| Formula | Space group | Case | Theory | Remark | Result |
|---|---|---|---|---|---|
| RbAgH2Br4 | I222 | (010)-oriented surface, 8.1 Å film | LDA | - | IP 6.3 eV |
| TaRhCoZn | F-43m | (110) surface, 8.5 Å film | optPBE-vdW | - | WF 4.7 eV |
| Rb2HgC4N4 | Fd-3m | B substituting for C, 1 in 16 | DD-r2SCANH | - | calculated electronic gap between occupied and empty levels 4.764 eV; total spin moment per cell 1 μ_B; largest single-site spin moment (m_max) 0.370 μ_B |
| VWSn | I4/mmm | Ta_V defect, 1 in 10 | HSE06 | - | ΔE_sub 0.4 eV |
| In7GaP6As2 | Pm | neutral As-on-P antisite (site 1 of 6), 32-atom cell, from the pure elements | GAM | doubtful: it includes the strain energy of another functional's geometry | defect formation energy 0.2 eV |
| HgZn4STe4 | R3m | - | PET-OMat-S (machine-learned potential) | - | cell volume per atom 29 A^3/atom |
| Y3Ag3Si2Ge | P31m | Sb substituting for Si, 1 in 6 | SCAN+rVV10 | - | mean density of states in a window of roughly ±0.4 eV centred on EF 0.198 states/eV per atom |
| ScPt2In | P4/mmm | (110)-oriented surface, 21.9 Å film | r2SCAN+SOC | - | specific surface energy 0.9 J/m² |
| rhombohedral Bi | R-3m | Co substituting for Bi, 1 in 32 | HSEsol | doubtful | mean density of states in a window of roughly ±0.4 eV centred on EF 0.206 states/eV per atom |
| Ag2GaSnSe4 | I-4 | Ga_Sn (q = 0) defect, 40-atom cell, from the pure elements | r²SCAN | - | defect formation energy -1.2 eV |
| CaMnIn4S8 | R3m | Ga_In defect (4-fold site), 1 in 8 | PBEsol+DMFT | not the ground state | largest long-lived d-shell local moment in the paramagnetic state 4.554 μ_B; largest instantaneous d-electron local moment 4.593 μ_B |
| MgScAu4Zn2 | R-3m | Mg_Zn (q = 0) defect, 32-atom cell | r²SCAN | - | mean density of states in a window of roughly ±0.4 eV centred on EF 0.335 states/eV per atom |
| Co4Pt2Cu | R-3m | - | PET-OMat-S (machine-learned potential) | without LO-TO splitting | top zone-centre optical mode 280 cm⁻¹ |
| RhCo5Ni2 | Pmmn | - | PET-OMat-S (machine-learned potential) | - | lowest ω_opt(Γ) (< 0 if imaginary) 86.12 cm⁻¹ |
| ScMnPt2 | P4/mmm | Fe_Mn defect, 1 in 8 | r²SCAN | - | mean density of states in a window of roughly ±0.4 eV centred on EF 0.328 states/eV per atom; spin polarization around the Fermi energy -61.45 %; total spin moment per cell 30.4 μ_B; largest single-site spin moment (m_max) 4.087 μ_B |
| PbZnTe2 | - | neutral Zn vacancy in a sheet, 36-atom cell | PBEsol+D3 | doubtful | total spin moment per cell 0.001 μ_B |